{"formula": "GaN", "sg": "F-43m, No. 216", "case": "under [100] uniaxial tensile stress", "xc": "r2SCAN meta-GGA", "d(Ga–N) of the most stretched bond at tensile strain ε = 12.5% [angstrom]": 1.992, "d(Ga–N) of the most stretched bond at tensile strain ε = 15% [angstrom]": 2.004, "d(Ga–N) of the most stretched bond at tensile strain ε = 17.5% [angstrom]": 2.017, "d(Ga–N) of the most stretched bond at tensile strain ε = 20% [angstrom]": 2.032, "d(Ga–N) of the most stretched bond at tensile strain ε = 22.5% [angstrom]": 2.048, "d(Ga–N) of the most stretched bond at tensile strain ε = 25% [angstrom]": 2.065}
{"formula": "non-crystalline In–Ga–Zn oxide with [In]:[Ga]:[Zn] = 2:1:2", "case": "O atom (bonded to 2 In, 1 Ga and 1 Zn; 2.84 Å from the defect) at an O vacancy with one H 3.5 Å away (charge -1; as H on metal; the missing O was bonded to 2 In and 1 Zn; the metals nearest to the vacant site are In at 1.6 Å, Zn at 1.7 Å, Zn at 1.8 Å, In at 3.6 Å and Zn at 4.0 Å)", "xc": "HSE06 on r2SCAN geometries", "remark": "such values missed their lab check; a learned potential made the glass; metals trap two of the electrons, and in HSE06 such forms are almost never as stable as charge +1; the sign means little, as η is near 1", "C_Q(¹⁷O) [MHz]": -2.17}
{"formula": "NbP", "sg": "I41md", "case": "free-standing 1.09 nm thick (112) film, 10 atomic layers, unlike faces with the top one Nb-terminated, with 3.4 Cl atoms/nm² adsorbed in an ordered layer on the top face", "xc": "r2SCAN meta-GGA", "remark": "this method missed its lab check on elements' work functions; magnetic here, unlike the bulk, perhaps spuriously", "mean work function φ (upper and lower surfaces) [eV]": 4.62}
{"formula": "baddeleyite (ZrO2)", "case": "Zr-site Ga next to Zr-site La, charge -1, spin 1/2, about C1 symmetry, nucleus: Zr with 7 O at 2.02 to 2.34 Å, 2.14 Å from the atom with the most spin", "xc": "DD-PBE0 on HSE06 geometries", "remark": "this charge is never the stable one", "⁹¹Zr quadrupole coupling constant C_Q [MHz]": -28.2, "site spin magnetisation (Voronoi-cell integration) [electrons]": -0.001}